Calculated properties

the reaction CH3CC* → CH2CC* + H* on Cu(111) was studied in r²SCAN+rVV10//rev-vdW-DF2 (remark: the same calculation in rev-vdW-DF2 missed its lab check), where its E$_{TS}$ − E$_{IS}$, with the adsorbed reactant as initial state equals 1.26 eV.
Within optB88-vdW//rev-vdW-DF2, the surface reaction MoOCl$_4$_ads → MoCl$_4$_ads + O_ads on Mo(110) with 7.1 × 10¹⁴ cm⁻² of preadsorbed CH$_3$ (1.12 nm² surface supercell) (remark: the same calculation in rev-vdW-DF2 missed its lab check on clean surfaces' barriers; the layer rearranges into a higher form than its reference, and a lower one may exist; the barrier may be too high, as the path starts above the reactants' lowest state) is found to have an E$_{TS}$ − E$_{IS}$, with the adsorbed reactant as initial state of 0.83 eV.
Within rev-vdW-DF2, *SiH$_3$SiH$_2$SiH$_2$ → *SiH$_3$SiH$_2$ + *SiH$_2$ on the Si-terminated (112) facet of tetragonal-phase MoSi$_2$ (remark: this method missed its lab check) is found to have an E$_{TS}$ − E$_{IS}$, with the adsorbed reactant as initial state of 0.61 eV.
Within optB88-vdW//rev-vdW-DF2, dissociation of adsorbed Ir(CF$_3$C(O)CC(CF$_3$)O) into Ir* and CF$_3$C(O)CC(CF$_3$)O* on Ir(211) (remark: the same calculation in rev-vdW-DF2 missed its lab check; the barrier may be too low, as DFT didn't follow the whole path) is found to have an E$_{TS}$ − E$_{IS}$, with the adsorbed reactant as initial state of 0.91 eV.
CH$_3$C(C)CO* dissociation into CH$_3$CC* and CO* on Ru(0001) was studied in rev-vdW-DF2 (remark: this method missed its lab check), where its E$_{TS}$ − E$_{IS}$, with the adsorbed reactant as initial state equals 0.82 eV.
the CH$_3$N(CH)CH$_2$CN(CH)CH$_3$* fragmentation step giving CH$_3$N(CH)CCH$_2$* + CH$_3$NCH* on a CoAl(110) slab with an Al/Co mixed termination was studied in optB88-vdW//rev-vdW-DF2 (remark: the same calculation in rev-vdW-DF2 missed its lab check), where its E$_{TS}$ − E$_{IS}$, with the adsorbed reactant as initial state equals 0.48 eV.
hydrogen abstraction from Ta(CH$_3$CH(CH$_2$)CH$_3$)I4* by the Al-terminated Al$_3$Ta(110) surface to form Ta(CH$_3$C(CH$_2$)CH$_3$)I4* and H* was studied in RPBE//rev-vdW-DF2, where its E$_{TS}$ − E$_{IS}$, with the adsorbed reactant as initial state equals 1.43 eV.
Within RPBE//rev-vdW-DF2, splitting of chemisorbed SiF$_3$N(CH$_3$)$_2$ into adsorbed SiF$_2$N(CH$_3$)$_2$ and a fluorine adatom on Si-terminated CoSi$_2$(111) (remark: the saddle is mainly another motion than the bond's breaking; the reactant is unbound in this method, so this means little) is found to have an E$_{TS}$ − E$_{IS}$, with the adsorbed reactant as initial state of 0.78 eV.
the CCCCC* → CCC* + C2* reaction on aluminum-terminated γ-TiAl(110) was studied in optB88-vdW//rev-vdW-DF2 (remark: the same calculation in rev-vdW-DF2 missed its lab check; the saddle has no imaginary mode on a rigid slab; the barrier may be too low, as DFT didn't follow the whole path), where its E$_{TS}$ − E$_{IS}$, with the adsorbed reactant as initial state equals 1.24 eV.
the reaction Me-amd* → CH3CNCH3* + CH3N* on Ru/Si-terminated CsCl-type RuSi(110) (Me-amd: N,N'-dimethylacetamidinate) was studied in optB88-vdW//rev-vdW-DF2 (remark: the same calculation in rev-vdW-DF2 missed its lab check), where its E$_{TS}$ − E$_{IS}$, with the adsorbed reactant as initial state equals 1.33 eV.
Within RPBE//rev-vdW-DF2, the reaction CH3O* → CH3* + O* on Si-terminated TaSi2(10-12) (remark: a structure isn't fully relaxed; the surface itself rearranges) is found to have an E$_{TS}$ − E$_{IS}$, with the adsorbed reactant as initial state of 1.37 eV.
Within RPBE//rev-vdW-DF2, the surface reaction SiFCH$_3$_ads → CH$_3$_ads + SiF_ads on Mo$_3$Si(110), Si termination is found to have an E$_{TS}$ − E$_{IS}$, with the adsorbed reactant as initial state of 1.09 eV.